Relaxed structures from a DFT study of Ag at the coincidence interface of Mo(110) with Ta-terminated WC-type TaN(0001)

They can include metastable forms and reference structures, such as a clean host or a free molecule. Learned potentials proposed many of the starting structures, and made any amorphous part.

A slab (AgMo90N42Ta56), relaxed in r2SCAN with the first 43 atoms held:
189
Lattice="0 7.7175 0 -13.6428 0 0 0 0 35.09" pbc="T T F"
N -2.921 0.584 13.675
N -5.828 1.098 13.682
N -8.746 1.564 13.696
N -11.68 2.104 13.707
N -0.978 2.755 13.675
N -3.889 3.339 13.678
N -6.8 3.826 13.684
N -9.723 4.302 13.704
N -12.662 4.89 13.697
N -1.952 5.534 13.675
N -4.857 6.083 13.681
N -7.773 6.551 13.688
N -10.701 7.053 13.709
N 0 7.683 13.682
Ta -1.297 1.133 15.141
Ta -12.984 3.204 15.148
Ta -2.275 3.939 15.149
Ta -0.32 6.031 15.143
Ta -11.999 0.39 15.154
Ta -4.219 1.757 15.163
Ta -7.124 2.152 15.162
Ta -10.029 2.562 15.171
Ta -5.192 4.478 15.163
Ta -8.088 4.849 15.164
Ta -11.01 5.319 15.166
Ta -3.247 6.723 15.158
Ta -6.16 7.177 15.162
Ta -9.056 7.554 15.168
Mo -5.319 0.777 17.499
Mo -13.533 0.854 17.535
Mo -8.064 0.914 17.482
Mo -10.793 0.975 17.549
Mo -6.231 3.389 17.485
Mo -0.805 3.413 17.541
Mo -8.98 3.528 17.492
Mo -4.416 5.9 17.528
Mo -7.147 6.01 17.481
Mo -9.89 6.125 17.516
Mo -2.626 0.784 17.587
Mo -3.522 3.332 17.566
Mo -11.696 3.512 17.573
Mo -12.614 6.034 17.56
Mo -1.721 5.962 17.573
Ag -7.772 6.597 4.323
Ta -12.005 0.516 6.509
Ta -1.281 1.075 6.499
Ta -4.208 1.625 6.502
Ta -7.135 2.168 6.5
Ta -10.059 2.716 6.513
Ta -12.979 3.276 6.505
Ta -2.26 3.83 6.499
Ta -5.184 4.373 6.495
Ta -8.117 4.884 6.501
Ta -11.036 5.473 6.501
Ta -0.308 6.033 6.502
Ta -3.232 6.586 6.502
Ta -6.12 7.142 6.501
Ta -9.117 7.7 6.505
N -2.908 0.525 7.968
N -5.826 1.073 7.97
N -8.762 1.617 7.976
N -11.685 2.166 7.978
N -0.962 2.727 7.969
N -3.887 3.283 7.966
N -6.807 3.812 7.968
N -9.738 4.364 7.976
N -12.653 4.926 7.972
N -1.933 5.483 7.968
N -4.85 6.033 7.968
N -7.784 6.575 7.953
N -10.716 7.127 7.976
N -13.632 7.684 7.972
Ta -12.009 0.507 9.386
Ta -1.289 1.071 9.377
Ta -4.212 1.626 9.378
Ta -7.136 2.164 9.382
Ta -10.059 2.708 9.389
Ta -12.982 3.267 9.382
Ta -2.263 3.83 9.376
Ta -5.187 4.379 9.377
Ta -8.11 4.919 9.379
Ta -11.032 5.466 9.385
Ta -0.313 6.027 9.379
Ta -3.237 6.587 9.378
Ta -6.162 7.13 9.377
Ta -9.083 7.669 9.382
N -2.913 0.534 10.82
N -5.835 1.073 10.822
N -8.757 1.601 10.832
N -11.683 2.154 10.832
N -0.964 2.729 10.821
N -3.888 3.291 10.819
N -6.809 3.822 10.824
N -9.732 4.355 10.833
N -12.657 4.917 10.828
N -1.938 5.492 10.82
N -4.861 6.042 10.82
N -7.783 6.569 10.825
N -10.707 7.11 10.833
N -13.633 7.681 10.824
Ta -12.009 0.488 12.273
Ta -1.292 1.084 12.262
Ta -4.215 1.648 12.265
Ta -7.134 2.165 12.27
Ta -10.059 2.683 12.278
Ta -12.984 3.258 12.27
Ta -2.267 3.85 12.262
Ta -5.188 4.397 12.266
Ta -8.108 4.906 12.271
Ta -11.034 5.441 12.276
Ta -0.317 6.03 12.266
Ta -3.241 6.611 12.264
Ta -6.16 7.141 12.267
Ta -9.083 7.651 12.274
Mo -4.436 2.127 19.746
Mo -9.878 2.174 19.735
Mo -7.157 2.153 19.708
Mo -10.791 4.748 19.747
Mo -8.064 4.737 19.712
Mo -5.344 4.706 19.73
Mo -8.971 7.316 19.721
Mo -6.25 7.287 19.715
Mo -1.696 2.13 19.784
Mo -12.621 2.166 19.781
Mo -13.528 4.727 19.797
Mo -2.608 4.697 19.769
Mo -11.708 7.319 19.762
Mo -3.523 7.268 19.759
Mo -0.789 7.287 19.798
Mo -13.522 0.864 21.991
Mo -10.791 0.873 21.975
Mo -8.069 0.868 21.955
Mo -5.347 0.856 21.962
Mo -2.62 0.859 21.989
Mo -11.698 3.441 21.983
Mo -8.976 3.445 21.959
Mo -6.256 3.432 21.956
Mo -3.529 3.427 21.981
Mo -0.795 3.436 21.993
Mo -12.608 6.01 21.989
Mo -9.883 6.019 21.967
Mo -7.163 6.01 21.954
Mo -4.438 5.998 21.971
Mo -1.709 6.008 21.993
Mo -12.614 2.151 24.214
Mo -9.884 2.151 24.204
Mo -7.159 2.152 24.198
Mo -4.435 2.153 24.204
Mo -1.703 2.151 24.215
Mo -13.524 4.723 24.214
Mo -10.794 4.723 24.209
Mo -8.066 4.725 24.198
Mo -5.344 4.725 24.201
Mo -2.614 4.723 24.213
Mo -11.704 7.296 24.212
Mo -8.975 7.297 24.199
Mo -6.252 7.298 24.199
Mo -3.525 7.297 24.209
Mo -0.792 7.296 24.215
Mo -10.792 0.864 26.448
Mo -8.068 0.865 26.441
Mo -5.344 0.863 26.443
Mo -2.617 0.864 26.45
Mo -8.976 3.437 26.443
Mo -6.252 3.436 26.441
Mo -3.527 3.436 26.448
Mo -9.884 6.009 26.445
Mo -7.16 6.009 26.44
Mo -4.436 6.009 26.445
Mo -13.525 0.864 26.453
Mo -11.703 3.436 26.45
Mo -0.794 3.437 26.452
Mo -12.614 6.009 26.452
Mo -1.706 6.009 26.451
Mo -12.615 2.148 28.574
Mo -9.884 2.147 28.573
Mo -7.159 2.15 28.57
Mo -4.433 2.156 28.573
Mo -1.704 2.155 28.575
Mo -13.526 4.723 28.575
Mo -10.794 4.719 28.573
Mo -8.067 4.721 28.571
Mo -5.342 4.728 28.572
Mo -2.613 4.728 28.575
Mo -11.704 7.292 28.574
Mo -8.976 7.292 28.572
Mo -6.251 7.298 28.571
Mo -3.523 7.301 28.574
Mo -0.794 7.298 28.575

A slab (AgMo90N42Ta56), relaxed in r2SCAN with the first 43 atoms held:
189
Lattice="0 7.7175 0 -13.6428 0 0 0 0 35.09" pbc="T T F"
N -2.921 0.584 13.675
N -5.828 1.098 13.682
N -8.746 1.564 13.696
N -11.68 2.104 13.707
N -0.978 2.755 13.675
N -3.889 3.339 13.678
N -6.8 3.826 13.684
N -9.723 4.302 13.704
N -12.662 4.89 13.697
N -1.952 5.534 13.675
N -4.857 6.083 13.681
N -7.773 6.551 13.688
N -10.701 7.053 13.709
N 0 7.683 13.682
Ta -1.297 1.133 15.141
Ta -12.984 3.204 15.148
Ta -2.275 3.939 15.149
Ta -0.32 6.031 15.143
Ta -11.999 0.39 15.154
Ta -4.219 1.757 15.163
Ta -7.124 2.152 15.162
Ta -10.029 2.562 15.171
Ta -5.192 4.478 15.163
Ta -8.088 4.849 15.164
Ta -11.01 5.319 15.166
Ta -3.247 6.723 15.158
Ta -6.16 7.177 15.162
Ta -9.056 7.554 15.168
Mo -5.319 0.777 17.499
Mo -13.533 0.854 17.535
Mo -8.064 0.914 17.482
Mo -10.793 0.975 17.549
Mo -6.231 3.389 17.485
Mo -0.805 3.413 17.541
Mo -8.98 3.528 17.492
Mo -4.416 5.9 17.528
Mo -7.147 6.01 17.481
Mo -9.89 6.125 17.516
Mo -2.626 0.784 17.587
Mo -3.522 3.332 17.566
Mo -11.696 3.512 17.573
Mo -12.614 6.034 17.56
Mo -1.721 5.962 17.573
Ag -2.894 0.547 4.318
Ta -12 0.515 6.508
Ta -1.244 1.079 6.5
Ta -4.245 1.644 6.499
Ta -7.135 2.172 6.508
Ta -10.053 2.722 6.506
Ta -12.975 3.273 6.506
Ta -2.261 3.827 6.495
Ta -5.188 4.377 6.506
Ta -8.109 4.929 6.506
Ta -11.03 5.475 6.506
Ta -0.309 6.025 6.496
Ta -3.244 6.544 6.495
Ta -6.166 7.133 6.497
Ta -9.081 7.683 6.507
N -2.911 0.52 7.947
N -5.844 1.073 7.971
N -8.761 1.615 7.977
N -11.678 2.166 7.975
N -0.953 2.727 7.969
N -3.89 3.283 7.968
N -6.814 3.824 7.975
N -9.733 4.37 7.976
N -12.656 4.927 7.971
N -1.934 5.472 7.963
N -4.866 6.03 7.968
N -7.782 6.579 7.972
N -10.703 7.125 7.976
N -13.619 7.681 7.97
Ta -12.006 0.506 9.385
Ta -1.289 1.068 9.373
Ta -4.211 1.624 9.374
Ta -7.138 2.167 9.384
Ta -10.059 2.709 9.386
Ta -12.981 3.266 9.383
Ta -2.263 3.827 9.376
Ta -5.188 4.379 9.382
Ta -8.111 4.919 9.384
Ta -11.033 5.466 9.385
Ta -0.314 6.027 9.377
Ta -3.238 6.588 9.372
Ta -6.161 7.133 9.379
Ta -9.084 7.672 9.385
N -2.913 0.533 10.815
N -5.834 1.074 10.823
N -8.759 1.602 10.832
N -11.682 2.154 10.832
N -0.964 2.728 10.82
N -3.887 3.289 10.819
N -6.809 3.822 10.827
N -9.733 4.355 10.834
N -12.658 4.917 10.827
N -1.939 5.491 10.818
N -4.861 6.043 10.82
N -7.783 6.571 10.829
N -10.707 7.111 10.833
N -13.633 7.681 10.823
Ta -12.009 0.488 12.273
Ta -1.292 1.083 12.26
Ta -4.214 1.648 12.264
Ta -7.134 2.166 12.271
Ta -10.059 2.683 12.278
Ta -12.984 3.258 12.269
Ta -2.267 3.85 12.262
Ta -5.187 4.398 12.267
Ta -8.109 4.907 12.273
Ta -11.035 5.441 12.276
Ta -0.318 6.03 12.265
Ta -3.241 6.611 12.262
Ta -6.16 7.142 12.268
Ta -9.084 7.651 12.275
Mo -4.436 2.126 19.746
Mo -9.879 2.174 19.735
Mo -7.157 2.153 19.708
Mo -10.792 4.748 19.747
Mo -8.064 4.737 19.712
Mo -5.344 4.706 19.73
Mo -8.971 7.316 19.721
Mo -6.251 7.287 19.715
Mo -1.696 2.13 19.784
Mo -12.621 2.166 19.781
Mo -13.529 4.727 19.797
Mo -2.608 4.696 19.769
Mo -11.708 7.318 19.762
Mo -3.524 7.268 19.759
Mo -0.789 7.286 19.798
Mo -13.522 0.864 21.992
Mo -10.791 0.872 21.975
Mo -8.07 0.868 21.955
Mo -5.348 0.855 21.962
Mo -2.621 0.858 21.989
Mo -11.698 3.441 21.983
Mo -8.976 3.444 21.96
Mo -6.256 3.432 21.956
Mo -3.53 3.426 21.981
Mo -0.795 3.436 21.993
Mo -12.608 6.01 21.989
Mo -9.884 6.019 21.967
Mo -7.163 6.009 21.954
Mo -4.439 5.998 21.971
Mo -1.71 6.007 21.993
Mo -12.614 2.15 24.214
Mo -9.884 2.151 24.204
Mo -7.16 2.152 24.198
Mo -4.436 2.152 24.204
Mo -1.703 2.15 24.215
Mo -13.524 4.722 24.215
Mo -10.794 4.723 24.209
Mo -8.067 4.724 24.198
Mo -5.345 4.725 24.201
Mo -2.615 4.723 24.213
Mo -11.704 7.296 24.213
Mo -8.975 7.296 24.2
Mo -6.253 7.297 24.199
Mo -3.526 7.296 24.209
Mo -0.792 7.295 24.215
Mo -10.793 0.863 26.448
Mo -8.068 0.864 26.441
Mo -5.345 0.863 26.443
Mo -2.617 0.864 26.45
Mo -8.976 3.436 26.443
Mo -6.253 3.435 26.441
Mo -3.528 3.436 26.448
Mo -9.884 6.008 26.445
Mo -7.161 6.008 26.44
Mo -4.436 6.008 26.445
Mo -13.526 0.863 26.453
Mo -11.703 3.436 26.45
Mo -0.794 3.436 26.453
Mo -12.614 6.008 26.452
Mo -1.706 6.008 26.451
Mo -12.616 2.148 28.575
Mo -9.885 2.146 28.573
Mo -7.159 2.149 28.571
Mo -4.433 2.155 28.574
Mo -1.704 2.154 28.575
Mo -13.526 4.722 28.575
Mo -10.794 4.718 28.574
Mo -8.068 4.72 28.571
Mo -5.342 4.727 28.572
Mo -2.613 4.727 28.575
Mo -11.705 7.291 28.574
Mo -8.976 7.291 28.572
Mo -6.251 7.298 28.571
Mo -3.523 7.3 28.574
Mo -0.794 7.297 28.575

A slab (AgMo89N42Ta56), relaxed in r2SCAN with the first 43 atoms held:
188
Lattice="0 7.7175 0 -13.6428 0 0 0 0 35.09" pbc="T T F"
N -2.921 0.584 13.675
N -5.828 1.098 13.682
N -8.746 1.564 13.696
N -11.68 2.104 13.707
N -0.978 2.755 13.675
N -3.889 3.339 13.678
N -6.8 3.826 13.684
N -9.723 4.302 13.704
N -12.662 4.89 13.697
N -1.952 5.534 13.675
N -4.857 6.083 13.681
N -7.773 6.551 13.688
N -10.701 7.053 13.709
N 0 7.683 13.682
Ta -1.297 1.133 15.141
Ta -12.984 3.204 15.148
Ta -2.275 3.939 15.149
Ta -0.32 6.031 15.143
Ta -11.999 0.39 15.154
Ta -4.219 1.757 15.163
Ta -7.124 2.152 15.162
Ta -10.029 2.562 15.171
Ta -5.192 4.478 15.163
Ta -8.088 4.849 15.164
Ta -11.01 5.319 15.166
Ta -3.247 6.723 15.158
Ta -6.16 7.177 15.162
Ta -9.056 7.554 15.168
Mo -5.319 0.777 17.499
Mo -13.533 0.854 17.535
Mo -8.064 0.914 17.482
Mo -10.793 0.975 17.549
Mo -6.231 3.389 17.485
Mo -0.805 3.413 17.541
Mo -8.98 3.528 17.492
Mo -4.416 5.9 17.528
Mo -7.147 6.01 17.481
Mo -9.89 6.125 17.516
Mo -2.626 0.784 17.587
Mo -3.522 3.332 17.566
Mo -11.696 3.512 17.573
Mo -12.614 6.034 17.56
Mo -1.721 5.962 17.573
Ta -12.003 0.514 6.506
Ta -1.284 1.071 6.501
Ta -4.21 1.624 6.501
Ta -7.134 2.171 6.505
Ta -10.056 2.718 6.508
Ta -12.978 3.272 6.505
Ta -2.26 3.829 6.5
Ta -5.185 4.379 6.502
Ta -8.108 4.925 6.506
Ta -11.03 5.474 6.508
Ta -0.309 6.03 6.503
Ta -3.235 6.586 6.5
Ta -6.16 7.134 6.503
Ta -9.082 7.68 6.508
N -2.911 0.524 7.968
N -5.835 1.071 7.971
N -8.758 1.614 7.976
N -11.68 2.165 7.976
N -0.961 2.725 7.97
N -3.886 3.28 7.969
N -6.809 3.824 7.973
N -9.732 4.368 7.977
N -12.655 4.924 7.974
N -1.936 5.484 7.969
N -4.86 6.035 7.97
N -7.784 6.577 7.975
N -10.706 7.125 7.977
N -13.629 7.683 7.972
Ta -12.007 0.506 9.383
Ta -1.288 1.07 9.377
Ta -4.213 1.625 9.377
Ta -7.136 2.166 9.382
Ta -10.059 2.708 9.386
Ta -12.982 3.266 9.381
Ta -2.263 3.829 9.376
Ta -5.187 4.379 9.378
Ta -8.111 4.918 9.383
Ta -11.033 5.465 9.385
Ta -0.314 6.027 9.379
Ta -3.238 6.587 9.376
Ta -6.162 7.132 9.38
Ta -9.085 7.671 9.385
N -2.913 0.534 10.819
N -5.835 1.074 10.823
N -8.758 1.602 10.832
N -11.682 2.153 10.831
N -0.964 2.729 10.821
N -3.887 3.29 10.819
N -6.809 3.822 10.826
N -9.733 4.354 10.833
N -12.657 4.916 10.827
N -1.939 5.492 10.819
N -4.861 6.042 10.821
N -7.783 6.57 10.829
N -10.707 7.11 10.833
N -13.632 7.681 10.823
Ta -12.009 0.488 12.272
Ta -1.292 1.083 12.262
Ta -4.215 1.648 12.265
Ta -7.134 2.166 12.27
Ta -10.059 2.683 12.277
Ta -12.984 3.258 12.269
Ta -2.267 3.85 12.262
Ta -5.188 4.398 12.267
Ta -8.109 4.907 12.272
Ta -11.035 5.441 12.276
Ta -0.317 6.03 12.265
Ta -3.241 6.611 12.264
Ta -6.161 7.142 12.268
Ta -9.084 7.651 12.275
Mo -4.437 2.126 19.748
Mo -9.876 2.173 19.734
Mo -7.156 2.153 19.71
Mo -10.791 4.746 19.745
Mo -8.061 4.737 19.713
Mo -5.342 4.704 19.731
Mo -8.971 7.316 19.718
Mo -6.249 7.286 19.716
Mo -1.698 2.13 19.785
Mo -12.624 2.164 19.78
Mo -13.53 4.724 19.794
Mo -2.611 4.696 19.772
Mo -11.71 7.317 19.759
Mo -3.527 7.268 19.76
Mo -0.793 7.283 19.799
Mo -7.164 6.008 21.948
Mo -13.525 0.862 21.989
Mo -10.791 0.87 21.97
Mo -8.066 0.865 21.955
Mo -5.345 0.856 21.97
Mo -2.623 0.858 21.99
Mo -11.699 3.44 21.978
Mo -8.976 3.444 21.956
Mo -6.254 3.431 21.957
Mo -3.532 3.424 21.988
Mo -0.801 3.435 21.993
Mo -12.61 6.006 21.983
Mo -9.884 6.017 21.96
Mo -4.438 5.997 21.979
Mo -1.71 6.007 21.988
Mo -12.616 2.145 24.203
Mo -4.437 2.15 24.208
Mo -1.705 2.142 24.217
Mo -9.886 2.15 24.192
Mo -7.161 2.156 24.199
Mo -13.528 4.716 24.209
Mo -10.797 4.723 24.196
Mo -8.062 4.727 24.195
Mo -5.348 4.727 24.205
Mo -2.619 4.711 24.222
Mo -11.704 7.291 24.199
Mo -8.974 7.298 24.194
Mo -6.251 7.303 24.207
Mo -3.525 7.29 24.215
Mo -0.801 7.287 24.212
Mo -13.52 0.844 26.428
Mo -10.797 0.864 26.437
Mo -8.076 0.876 26.441
Mo -5.349 0.86 26.433
Mo -11.701 3.429 26.439
Mo -3.526 3.438 26.437
Mo -8.985 3.451 26.417
Mo -12.616 6.002 26.437
Mo -9.885 6.01 26.43
Mo -7.166 6.024 26.431
Mo -1.703 5.989 26.444
Mo -2.631 0.864 26.465
Mo -6.243 3.431 26.454
Mo -0.79 3.419 26.452
Mo -4.437 6.006 26.454
Mo -12.615 2.14 28.578
Mo -9.887 2.148 28.575
Mo -1.584 2.104 28.562
Mo -7.28 2.193 28.558
Mo -13.53 4.723 28.553
Mo -10.789 4.697 28.557
Mo -8.068 4.735 28.572
Mo -2.641 4.695 28.571
Mo -5.42 4.816 28.551
Mo -3.449 7.202 28.558
Mo -11.711 7.307 28.557
Mo -8.973 7.287 28.55
Mo -6.229 7.323 28.567
Mo -0.799 7.276 28.578
Ag -4.434 2.149 28.924

A slab (AgMo89N42Ta56), relaxed in r2SCAN with the first 43 atoms held:
188
Lattice="0 7.7175 0 -13.6428 0 0 0 0 35.09" pbc="T T F"
N -2.921 0.584 13.675
N -5.828 1.098 13.682
N -8.746 1.564 13.696
N -11.68 2.104 13.707
N -0.978 2.755 13.675
N -3.889 3.339 13.678
N -6.8 3.826 13.684
N -9.723 4.302 13.704
N -12.662 4.89 13.697
N -1.952 5.534 13.675
N -4.857 6.083 13.681
N -7.773 6.551 13.688
N -10.701 7.053 13.709
N 0 7.683 13.682
Ta -1.297 1.133 15.141
Ta -12.984 3.204 15.148
Ta -2.275 3.939 15.149
Ta -0.32 6.031 15.143
Ta -11.999 0.39 15.154
Ta -4.219 1.757 15.163
Ta -7.124 2.152 15.162
Ta -10.029 2.562 15.171
Ta -5.192 4.478 15.163
Ta -8.088 4.849 15.164
Ta -11.01 5.319 15.166
Ta -3.247 6.723 15.158
Ta -6.16 7.177 15.162
Ta -9.056 7.554 15.168
Mo -5.319 0.777 17.499
Mo -13.533 0.854 17.535
Mo -8.064 0.914 17.482
Mo -10.793 0.975 17.549
Mo -6.231 3.389 17.485
Mo -0.805 3.413 17.541
Mo -8.98 3.528 17.492
Mo -4.416 5.9 17.528
Mo -7.147 6.01 17.481
Mo -9.89 6.125 17.516
Mo -2.626 0.784 17.587
Mo -3.522 3.332 17.566
Mo -11.696 3.512 17.573
Mo -12.614 6.034 17.56
Mo -1.721 5.962 17.573
Ag -3.872 3.301 4.318
Ta -12.004 0.515 6.505
Ta -1.284 1.065 6.494
Ta -4.219 1.583 6.495
Ta -7.14 2.17 6.498
Ta -10.054 2.721 6.508
Ta -12.975 3.273 6.506
Ta -2.22 3.837 6.498
Ta -5.22 4.4 6.5
Ta -8.109 4.927 6.509
Ta -11.027 5.478 6.506
Ta -0.308 6.031 6.504
Ta -3.236 6.583 6.495
Ta -6.162 7.132 6.508
Ta -9.083 7.684 6.507
N -3.886 3.277 7.947
N -2.909 0.512 7.963
N -5.84 1.066 7.97
N -8.756 1.615 7.974
N -11.678 2.165 7.975
N -0.951 2.723 7.968
N -6.818 3.826 7.972
N -9.735 4.369 7.978
N -12.652 4.925 7.974
N -1.928 5.486 7.967
N -4.865 6.038 7.969
N -7.789 6.578 7.976
N -10.707 7.126 7.976
N -13.63 7.687 7.969
Ta -12.007 0.507 9.383
Ta -1.289 1.07 9.375
Ta -4.212 1.626 9.372
Ta -7.136 2.167 9.381
Ta -10.058 2.709 9.386
Ta -12.981 3.266 9.383
Ta -2.264 3.828 9.373
Ta -5.186 4.378 9.375
Ta -8.112 4.919 9.386
Ta -11.034 5.466 9.386
Ta -0.313 6.027 9.38
Ta -3.238 6.585 9.376
Ta -6.163 7.131 9.383
Ta -9.085 7.672 9.386
N -2.914 0.533 10.817
N -5.834 1.075 10.822
N -8.757 1.603 10.832
N -11.682 2.153 10.831
N -0.964 2.728 10.82
N -3.887 3.289 10.815
N -6.808 3.822 10.826
N -9.733 4.355 10.834
N -12.657 4.917 10.829
N -1.939 5.49 10.819
N -4.861 6.041 10.821
N -7.784 6.57 10.83
N -10.708 7.111 10.833
N -13.633 7.682 10.823
Ta -12.009 0.488 12.272
Ta -1.293 1.083 12.261
Ta -4.214 1.648 12.263
Ta -7.134 2.166 12.27
Ta -10.059 2.683 12.278
Ta -12.984 3.258 12.269
Ta -2.267 3.85 12.261
Ta -5.187 4.397 12.265
Ta -8.109 4.907 12.273
Ta -11.035 5.441 12.277
Ta -0.317 6.03 12.265
Ta -3.241 6.611 12.263
Ta -6.16 7.142 12.268
Ta -9.084 7.651 12.276
Mo -4.436 2.128 19.747
Mo -9.876 2.176 19.734
Mo -7.156 2.156 19.709
Mo -10.789 4.749 19.745
Mo -8.06 4.74 19.713
Mo -5.341 4.707 19.73
Mo -8.97 7.319 19.718
Mo -6.248 7.288 19.716
Mo -1.696 2.133 19.785
Mo -12.622 2.168 19.781
Mo -13.528 4.728 19.794
Mo -2.609 4.699 19.771
Mo -11.709 7.321 19.759
Mo -3.525 7.271 19.759
Mo -0.791 7.287 19.799
Mo -7.162 6.012 21.948
Mo -13.522 0.868 21.991
Mo -10.788 0.875 21.972
Mo -8.063 0.868 21.956
Mo -5.344 0.86 21.965
Mo -2.622 0.865 21.987
Mo -11.697 3.445 21.98
Mo -8.974 3.448 21.958
Mo -6.251 3.434 21.954
Mo -3.529 3.429 21.985
Mo -0.798 3.443 21.994
Mo -12.606 6.012 21.983
Mo -9.883 6.022 21.961
Mo -4.436 6.002 21.977
Mo -1.708 6.013 21.987
Mo -12.612 2.155 24.206
Mo -9.882 2.156 24.195
Mo -7.159 2.159 24.196
Mo -4.433 2.157 24.213
Mo -1.699 2.155 24.214
Mo -13.523 4.728 24.212
Mo -10.792 4.728 24.199
Mo -8.06 4.732 24.188
Mo -5.345 4.732 24.2
Mo -2.618 4.717 24.223
Mo -11.701 7.302 24.202
Mo -8.971 7.301 24.197
Mo -6.244 7.313 24.208
Mo -3.52 7.301 24.209
Mo -0.795 7.298 24.206
Mo -13.521 0.862 26.43
Mo -10.791 0.875 26.445
Mo -8.065 0.873 26.441
Mo -5.336 0.872 26.448
Mo -11.697 3.437 26.447
Mo -6.23 3.426 26.442
Mo -8.973 3.452 26.419
Mo -12.608 6.018 26.441
Mo -9.883 6.012 26.433
Mo -7.154 6.02 26.431
Mo -4.433 6.015 26.441
Mo -1.706 6.011 26.443
Mo -2.634 0.888 26.451
Mo -3.528 3.443 26.454
Mo -0.791 3.44 26.453
Mo -7.233 2.162 28.539
Mo -1.62 2.155 28.544
Mo -5.365 4.764 28.53
Mo -2.613 4.795 28.532
Mo -6.247 7.243 28.527
Mo -3.496 7.277 28.535
Mo -9.844 2.144 28.57
Mo -12.647 2.163 28.572
Mo -10.782 4.691 28.562
Mo -8.064 4.712 28.557
Mo -13.508 4.765 28.558
Mo -11.707 7.334 28.562
Mo -8.986 7.266 28.555
Mo -0.792 7.319 28.562
